DFT results

Crystal & Space group & Case & Method & Remark & Surface energy γ [J/m^2] \\
\hline
PtNi5Al6 & Cmmm & (010) surface, 6.2 Å film & EAM (force field) & - & 1.2 \\
Mn3Fe3Co & R3m & (11-20) surface, 3.6 Å film & DFT (PBEsol) & not the ground state; doubtful & 3.1 \\